Compound & Space group & experimental value & Functional & Calculated band gap [eV] \\
\hline
CuAuAgSn & F-43m & - & DFT-PBEsol & 0.00 \\
Ga$_5$PAs$_4$ & R3m & GaP0.2As0.8 (alloy, F-43m): band gap = 1.67 eV (polycrystal, 1e+17 carriers per cm³, 300 K, direct, electroreflectance) & HSE06+D3(BJ) & 1.25 \\